DFT results

When an F atom (in a molecule with no bond to the surface; bonded to Cl) of intact adsorbed ClF3 on trimethylsilylated α-cristobalite SiO₂(101) (2.4 OSiMe3/nm², 2.4 OH/nm²) (at a coverage of 0.61/nm²) is calculated with r2SCAN+rVV10 (remark: one of several forms of this termination; at best metastable, as a reacted form is lower), the length of the F–Cl bond is 1.63 Å and the height h above the top non-H atom of the adsorbate-free slab is 0.2 Å.